* In1 N6 Sc2 Y3 [No. 156]: DFT-r2SCAN lattice constant a 3.355 angstrom, unit cell dimension c 16.26 angstrom, volumetric mass density 5.821 g/cm^3, mean nearest-neighbor separation 2.343 angstrom
* YInAlN3 [P4mm]: HSE03 (remark: doubtful: the step to a band edge, which was taken from another method's bands, may not hold here) computed E_gap 0.8 eV
* ScGaAl2N4 [Pm], +5.4% shear strain between [001] and [010]: DFT-PBE average electron effective mass 0.31 m₀
* ordered W0.5Mo0.5S0.75Se1.25 [No. 156], under biaxial strain of -1.5% in the (0001) plane: PBE+D3(BJ) hole conductivity effective mass (directional harmonic mean) 1.214 m₀, energy difference ΔE with respect to the unstrained lattice 7.003 meV atom⁻¹, avg. in-plane stress (+ = tension) -3.933 GPa
* C1 Mo1 Si1 Ta1 [No. 160]: DFT (LDA) density of states N(E) averaged over approximately EF ± 0.2 eV 0.813 states/eV per atom, Fermi velocity averaged over the Fermi surface 3.724 10⁵ m/s
* O5 Ta2 [No. 65], under biaxial strain of -1% in the (100) plane: DFT-PBE largest O–ligand distance in the first coordination shell 2.207 angstrom, perpendicular strain ε⊥ along the (100) normal 0.691 %
* Be3Zn3S4Se2 [Cm]: GLLB-SC average electron effective mass 0.24 m₀
* SnZnSSe [P-6m2], at 1 GPa: HSE06@PBE computed E_gap 1.5 eV
* C1 Hf1 N2 Zr2 [No. 139]: PET-MAD-S 1.6 (machine-learned potential) lowest Γ-point phonon frequency excluding acoustic modes (imaginary reported as negative) 143.9 cm⁻¹
* SiSn [Pmma]: rVV10 (remark: doubtful) density of states N(E) averaged over approximately EF ± 0.2 eV 0.070 states/eV per atom
* As1 Ga1 In2 Y2 [No. 38], P = 1.5 GPa: LAK density of states N(E) averaged over approximately EF ± 0.2 eV 0.286 states/eV per atom
* B4 Cr3 Ga1 [No. 47], under biaxial strain of +2.4% in the (001) plane: DFT (LDA) density of states N(E) averaged over approximately EF ± 0.2 eV 0.590 states/eV per atom
* Sr2TiZnO6 [P4/mmm]: DFT-PBE (remark: doubtful: it includes the strain energy of another functional's geometry) formation energy -2.3 eV/atom
* CdI2-type MgCl2: GW (G0W0@PBE) computed E_gap 8.2 eV; vs measured: MgCl2 (R-3m): band gap 9.2 eV
* Si: r2SCAN+rVV10 Poisson's ratio (Voigt–Reuss–Hill average) 0.216, Vickers hardness predicted by an empirical model 10.41 GPa, longitudinal wave velocity of the polycrystalline aggregate 9.047 km/s, isotropic aggregate VS 5.443 km/s, Debye temperature (elastic) 659.9 K; vs measured: Poisson's ratio 0.22 (diamond, single crystal), microindentation hardness 1150 kgf/mm², longitudinal speed of sound 9 km/s (anisotropic), transverse speed of sound 5.35 km/s (298 K, isotropic average from elastic moduli), Debye temperature 625 K (diamond type)
* Ge2SbGaTe5 [P3m1]: DFT-r2SCAN density of states N(E) averaged over approximately EF ± 0.2 eV 0.226 states/eV per atom